Crystal & Symmetry & System & Functional & Result \\
\hline
V$_2$Pd$_8$NiRu & C2/m & uniaxial [010] strain of +2.4% & DFT-r2SCAN & maximum first-shell Pd–neighbour separation r$_{max}$ 2.842 Å; average Poisson strain -0.811 % \\
VPd & Pmma & +1.5% uniaxial strain along [100] & DFT-PBEsol & maximum first-shell Pd–neighbour separation r$_{max}$ 2.746 Å; average Poisson strain -0.427 % \\
PtPdSe$_4$ & P2$_1$/c & +1.5% biaxial strain parallel to (001) & r²SCAN+rVV10 & maximum first-shell Pd–neighbour separation r$_{max}$ 2.467 Å; ε$_⊥$ (normal to the (001) plane) -2.217 % \\
CoCuPd$_8$ & Cmmm & at p = 6 GPa & DFT-r2SCAN & maximum first-shell Pd–neighbour separation r$_{max}$ 2.761 Å; ΔV/V -3.009 % \\
MgPd$_5$ & Cmmm & at p = 3 GPa & DFT-r2SCAN & maximum first-shell Pd–neighbour separation r$_{max}$ 2.784 Å; ΔV/V -1.799 % \\